Within r2SCAN+rVV10//rev-vdW-DF2, the reaction Ta(N(CH3)2)5(NH2)* → Ta(N(CH3)2)4(NH2)* + N(CH3)2* on N-terminated ε-TaN(10-11) (remark: the same calculation in rev-vdW-DF2 missed its lab check) is found to have an activation energy from the adsorbed reactant of 0.24 eV. An In atom (bonded to 6 O; 3.56 Å from the defect) at interstitial H (charge -1; as H on metal; nearest metals Zn at 1.7 Å, In at 1.8 Å, Zn at 2.9 Å, Ga at 3.2 Å and In at 3.4 Å) in amorphous InGaZnO4 (cooled at 270 K/ps) was studied in r2SCAN (remark: such values missed their lab check, which had only other elements; a learned potential made the glass; usually not the lowest form at this charge; includes a lasting rearrangement of the glass; the sign means little, as η is near 1), where its indium-115 quadrupolar coupling C_Q equals -179 MHz and its quadrupole asymmetry parameter η equals 0.91. SiGe (F-43m) at a substitutional B doping level of 2.2×10²⁰ cm⁻³ (Si-site dopant fraction x = 0.926%) (ordered alloy, periodic array of neutral dopants, at the undoped r2SCAN lattice, no spin-orbit coupling) was studied in r2SCAN (remark: not checked against measurements), where its Ec(L) − E_CBM in the undoped host equals 0.421 eV and its conduction valley shift (EL − Ec)_doped − (EL − Ec)_undoped equals -0.008 eV. Within r2SCAN+rVV10, La-doped monoclinic Hf0.5Zr0.5O2 (P21/c) with La on 6.25% of cation sites and charge-compensating vacancies on 1.56% of O sites (clamped to the polar phase's (111) plane at +2% biaxial strain, in its own lowest orientation, one quasi-random Hf15Zr15La2O63 cell) is found to have an effective coordination number of O of 3.3 and an average bond length lav of O of 2.135 Å.